Calculated properties

an adlayer of CHC on Si/Ti-terminated C54-TiSi2(131) (axes a < b < c), 1.11 nm² cell / r2SCAN+rVV10//rev-vdW-DF2 (remark: not checked against measurements; the surface itself rearranges; lies above a mixture of thinner and denser layers in rev-vdW-DF2) / mean energy of formation per adsorbate from CH4(g) and H2(g) at 7.2 per nm²: 3.51 eV
Si-terminated hexagonal MoSi2(10-11) covered with atomic molybdenum, 1.07 nm² surface supercell / rev-vdW-DF2 (remark: not checked against measurements; lies above a mixture of thinner and denser layers in rev-vdW-DF2) / mean energy of formation per adsorbate from Mo(s) at 16.9 per nm²: 0.65 eV / mean energy of formation per adsorbate from Mo(s) at 17.8 per nm²: 0.65 eV
an adlayer of atomic Ni on Ni/Si-terminated NiSi(111), 1.16 nm² cell / rev-vdW-DF2 (remark: not checked against measurements) / mean energy of formation per adsorbate from Ni(s) at 0.9 per nm²: -0.51 eV / mean energy of formation per adsorbate from Ni(s) at 2.6 per nm²: -0.53 eV / mean energy of formation per adsorbate from Ni(s) at 5.2 per nm²: -0.32 eV / mean energy of formation per adsorbate from Ni(s) at 7.8 per nm²: -0.23 eV
an adlayer of CH3O on Mo(321), 1.11 nm² cell / RPBE//rev-vdW-DF2 (remark: the surface itself rearranges; at best metastable in rev-vdW-DF2; a forced packing, past saturation) / adlayer formation energy per adsorbate at 14.4 nm⁻², from CH4(g), H2O(g) and H2(g): 1.79 eV
Ru(10-11) surface with an ethylcyclopentadienyl adlayer, 0.93 nm² surface supercell / rev-vdW-DF2 (remark: not checked against measurements) / mean energy of formation per adsorbate from CH4(g) and H2(g) at 1.1 per nm²: 4.22 eV / mean energy of formation per adsorbate from CH4(g) and H2(g) at 2.2 per nm²: 4.57 eV / mean energy of formation per adsorbate from CH4(g) and H2(g) at 3.2 per nm²: 4.98 eV
Al(CH3)/Rh(111), 1.01 nm² surface supercell / optB88-vdW//rev-vdW-DF2 (remark: not checked against measurements) / E_form per adsorbate (mean, 9.9 nm⁻², reference states Al(s), CH4(g), H2(g)): -1.24 eV / E_form per adsorbate (mean, 11.9 nm⁻², reference states Al(s), CH4(g), H2(g)): -0.66 eV
HCOO/Ir(111), 1.03 nm² surface supercell / RPBE//rev-vdW-DF2 / adlayer formation energy per adsorbate at 8.7 nm⁻², from H2O(g), CH4(g) and H2(g): 2.54 eV / adlayer formation energy per adsorbate at 9.7 nm⁻², from H2O(g), CH4(g) and H2(g): 2.83 eV